Simulation summary

Compound & Symmetry & Case & Functional & Result \\
\hline
Mn5Co4Ni & P4/mmm & - & GGA-PBEsol & heat of formation 0.0 eV atom⁻¹ \\
GaBN$_{2}$ & R3m & - & GGA-PBEsol & bulk modulus 246 GPa \\
TiO$_{2}$-B & - & +1% [010] uniaxial strain & PET-OMAD-S (machine-learned potential) & strain energy E$_{s}$ 0.790 meV atom⁻¹; σ (uniaxial, tension positive) 2.179 GPa \\
Hf2ZrTiN4 & P2/m & - & r2SCAN+rVV10 & theoretical E$_{g}$ 0.0 eV \\